Compound, Space group, Case, Theory, Remark, Result
Sr2AlTaO6, P4/mmm, +3.6% shear strain between [001] and [100], PBE, -, theoretical E_g 1.10 eV
AgNi2Sb, R-3m, at p = 4.5 GPa, r²SCAN, -, lattice constant a 4.300 Å; lattice parameter c 21.70 Å; mass per unit volume 9.951 g/cc; average nearest-neighbor distance 2.542 Å; avg. 1NN shell distance (Ni site) 2.707 Å
TaWMo6, Pm, -, PET-OMAD-S (machine-learned potential), -, mean atomic volume 15.6 Å3/atom
WMoSe4, -, "sheet, -0.75% uniaxial strain in its plane, at right angles to a shortest lattice vector", PBEsol, without LO-TO splitting, maximum zone-center phonon frequency (no LO-TO splitting) 344 cm^-1